First-principles data

Ca2Rh3Zn (space group R-3m) by HSE → near-Fermi-level density of states (DOS, window half-width ≈ 0.4 eV) 0.421 states/eV per atom
Ni3Al2AgCu9 (space group Cm) by GGA-PBEsol → near-Fermi-level density of states (DOS, window half-width ≈ 0.4 eV) 0.498 states/eV per atom, E_mix (ref. NiAgCu3 and NiAlCu3, both R3m) -18.93 meV per atom
AlB2-type PuB2 (space group P6/mmm), point defect N(B), 1/24 substitution by GGA-PBEsol (remark: not the ground state) → near-Fermi-level density of states (DOS, window half-width ≈ 0.4 eV) 1.542 states/eV per atom, spin polarization P close to the Fermi level 67.77 %, total magnetic moment per cell 46.3 Bohr magnetons, max. atomic spin moment ms 3.645 Bohr magnetons
Fe3PtPd3Ni5 (space group Pm), neutral Fe-on-Pd antisite (next to 4 Fe, 3 Ni, 3 Pd and 2 Pt), 24-atom cell by r²SCAN → near-Fermi-level density of states (DOS, window half-width ≈ 0.4 eV) 0.634 states/eV per atom, spin polarization P close to the Fermi level -55.63 %, total magnetic moment per cell 32.7 Bohr magnetons, max. atomic spin moment ms 3.374 Bohr magnetons
WRh6Sn (space group P4/mmm), neutral point defect Vac(Rh) (next to 8 Rh and 4 Sn), 32-site supercell by HSE → near-Fermi-level density of states (DOS, window half-width ≈ 0.4 eV) 0.389 states/eV per atom
TaNbMoAl9 (space group Fmm2) by r2SCAN+SOC → near-Fermi-level density of states (DOS, window half-width ≈ 0.4 eV) 0.294 states/eV per atom
Hf6PtBi (space group Pm-3), neutral Bi vacancy, 32-atom cell by r²SCAN → near-Fermi-level density of states (DOS, window half-width ≈ 0.4 eV) 0.864 states/eV per atom
TiVNi2Si4 (space group I4/mmm) by AM05 → near-Fermi-level density of states (DOS, window half-width ≈ 0.4 eV) 0.646 states/eV per atom
Ta2Mo3 (space group P4/mmm), point defect Nb(Mo) (site 2 of 4), doped with 8.33% niobium by r²SCAN → near-Fermi-level density of states (DOS, window half-width ≈ 0.4 eV) 0.668 states/eV per atom
Nb5Te4 (space group I4/m) by r2SCAN+SOC → near-Fermi-level density of states (DOS, window half-width ≈ 0.4 eV) 0.606 states/eV per atom
LaAuBi2 (space group P4/nmm), point defect Ag(Au), 1/8 substitution by GGA-PBEsol → near-Fermi-level density of states (DOS, window half-width ≈ 0.4 eV) 0.409 states/eV per atom
Zr8C3N2 (space group C2/m), point defect O(C) (site 2 of 2), 1/6 substitution by r²SCAN → near-Fermi-level density of states (DOS, window half-width ≈ 0.4 eV) 0.435 states/eV per atom
Sn4S3Se3Te2 (space group Pm), neutral point defect Sn(Te) (site 2 of 2), 24-site supercell by HISS → near-Fermi-level density of states (DOS, window half-width ≈ 0.4 eV) 0.165 states/eV per atom
Y3Zn2Ga4 (space group C2/m), point defect Ta(Y) (site 2 of 2), 1/9 substitution by r²SCAN → near-Fermi-level density of states (DOS, window half-width ≈ 0.4 eV) 0.421 states/eV per atom
YSc2ZrSb2 (space group I4mm), neutral Zr vacancy, 30-atom cell by GGA-PBEsol → near-Fermi-level density of states (DOS, window half-width ≈ 0.4 eV) 1.091 states/eV per atom
ZrTi7N8 (space group Cmmm), neutral point defect Vac(Ti) (site 2 of 4), 32-site supercell by N12 → near-Fermi-level density of states (DOS, window half-width ≈ 0.4 eV) 0.404 states/eV per atom
Y6BiSe5 (space group C2/m) by mBEEF → near-Fermi-level density of states (DOS, window half-width ≈ 0.4 eV) 0.450 states/eV per atom
Y3CuGa2Al3 (space group P31m) by HSE12s → near-Fermi-level density of states (DOS, window half-width ≈ 0.4 eV) 0.349 states/eV per atom
Ta4V3C7 (space group R-3m) by MS-B86bl → near-Fermi-level density of states (DOS, window half-width ≈ 0.4 eV) 0.434 states/eV per atom
MnFeCo3PtNi2 (space group P2/m) by WC → near-Fermi-level density of states (DOS, window half-width ≈ 0.4 eV) 1.179 states/eV per atom, spin polarization P close to the Fermi level -24.26 %, max. atomic spin moment ms 3.182 Bohr magnetons
HfNi15Mn16 (space group Fm-3m) by GGA-PBEsol → near-Fermi-level density of states (DOS, window half-width ≈ 0.4 eV) 0.819 states/eV per atom, spin polarization P close to the Fermi level -38.29 %, max. atomic spin moment ms 3.389 Bohr magnetons
MgFeBi2O6 (space group R3), point defect Sb(Bi) (site 2 of 2), 1/8 substitution by v2-sregTM → near-Fermi-level density of states (DOS, window half-width ≈ 0.4 eV) 0.205 states/eV per atom, spin polarization P close to the Fermi level -51.56 %, total magnetic moment per cell 15.96 Bohr magnetons, max. atomic spin moment ms 3.961 Bohr magnetons
TaW3Se6Te2 (space group P3m1), point defect P(Se) (site 6 of 6), 1/18 substitution by r2SCAN+rVV10+SOC → near-Fermi-level density of states (DOS, window half-width ≈ 0.4 eV) 0.297 states/eV per atom
BaAg2CuF8 (space group I-4), neutral point defect Cu(i), 24-site supercell by GGA-PBEsol → near-Fermi-level density of states (DOS, window half-width ≈ 0.4 eV) 0.402 states/eV per atom, spin polarization P close to the Fermi level -4.46 %, total magnetic moment per cell 2.639 Bohr magnetons, max. atomic spin moment ms 0.710 Bohr magnetons
Y7Pt2Se2 (space group Imm2), neutral point defect Vac(Pt), 33-site supercell by GGA-PBEsol → near-Fermi-level density of states (DOS, window half-width ≈ 0.4 eV) 0.911 states/eV per atom
Rh3PtAl4 (space group P4/mmm), neutral point defect Rh(Al) (next to 8 Rh), 32-site supercell by HSE → near-Fermi-level density of states (DOS, window half-width ≈ 0.4 eV) 0.310 states/eV per atom
AuCu5Zn2 (space group Pbam) by BLYP → near-Fermi-level density of states (DOS, window half-width ≈ 0.4 eV) 0.276 states/eV per atom
NbW3CoNi3Ge4 (space group Pm) by r²SCAN → near-Fermi-level density of states (DOS, window half-width ≈ 0.4 eV) 0.515 states/eV per atom, E_mix (ref. NbW3Ni4Ge4 and NbW3Co4Ge4, both Pm) 7.002 meV per atom
La5Ru2Zn (space group Fmmm) by MS-PBEl → near-Fermi-level density of states (DOS, window half-width ≈ 0.4 eV) 0.922 states/eV per atom
ZrPd4Zn5 (space group P4/mmm), neutral point defect Vac(Zr), 40-site supercell by HSE → near-Fermi-level density of states (DOS, window half-width ≈ 0.4 eV) 0.367 states/eV per atom
CoNi3Cu4 (space group P-4m2), neutral point defect Co(Ni) (next to 8 Cu and 4 Ni), 32-site supercell by GGA-PBEsol → near-Fermi-level density of states (DOS, window half-width ≈ 0.4 eV) 1.061 states/eV per atom, spin polarization P close to the Fermi level -57.89 %, total magnetic moment per cell 12.44 Bohr magnetons, max. atomic spin moment ms 1.597 Bohr magnetons
La6IrRhO14 (space group C2/m) by BLYP → near-Fermi-level density of states (DOS, window half-width ≈ 0.4 eV) 0.438 states/eV per atom, spin polarization P close to the Fermi level -22.15 %, max. atomic spin moment ms 1.069 Bohr magnetons